When B<sub>Hf</sub> in monoclinic hafnium oxide [P2<sub>1</sub>/c] (total spin moment of 1 μB in the 0 charge state and 0 μB in the -1 charge state) is calculated with hybrid DFT (HSE06) (remark: it has rearranged away from the named sites; the host also self-traps holes; from an extrapolated curve; such barriers missed their lab check, and real ones can be far lower), the classical hole trapping barrier from configuration-coordinate potential energy curves, defect charge -1 before capture is 0.02 eV and the nonradiative hole capture barrier in the Marcus approximation, charge state -1 before capture is 0.04 eV.
When Ge on N's site in β-Si3N4 [P63/m] (on the N site with 3 Si neighbours at a mean 1.74 Å, net spin 0 μB at charge +3 and 1 μB at charge +2, in a metastable form at charge +2) is calculated with DD-r2SCAN (remark: it has rearranged away from the named sites; one charge is never the lowest (negative U); such barriers missed their lab check, and real ones can be far lower), the classical hole trapping barrier from configuration-coordinate potential energy curves, defect charge +2 before capture is 0.04 eV and the nonradiative hole capture barrier in the Marcus approximation, charge state +2 before capture is 0.01 eV.